1. Mg,Ta-codoped polar orthorhombic ZrO2 (Pca2₁) with 6.25% Mg and 12.5% Ta on the cation sites, stress-free, one Zr26Ta4Mg2O64 SQS, monodomain, 1 = long axis, 3 = polarization direction with fluorite as the nonpolar reference: GGA-PBEsol (remark: not checked against measurements) piezoelectric coefficient d33 -2.5 pm/V, piezoelectric coefficient d31 -4.1 pm/V, piezoelectric coefficient d32 -2.7 pm/V, piezoelectric coefficient d15 -3.5 pm/V, piezoelectric coefficient d24 10.1 pm/V, d33,f piezo coefficient of a clamped thin film (c-axis direction) -4.51 pm/V